## In₇Sn (No. 187)
TPSS results
volume per atom: 26.5 Å^3/atom

## TlReS4 (I41/amd)
PET-OMAD-S (machine-learned potential) results
volume per atom: 28.3 Å^3/atom

## ordered Hf₀.₇₅Ti₀.₂₅N (No. 166), +3% (0001) biaxial strain
r2SCAN meta-GGA results
N(E) within ~0.2 eV of EF: 0.325 states/eV per atom
energy relative to the unstrained structure: 28.98 meV/atom
average in-plane normal stress (+ tensile, − compressive): 14.09 GPa

## ordered AlSb₀.₇₅P₀.₂₅ (No. 38), ordered, space group Imm2
SCAN results
remark: doubtful: it includes the strain energy of another functional's geometry
energy relative to the P4̄3m ordering: 9.745 meV/atom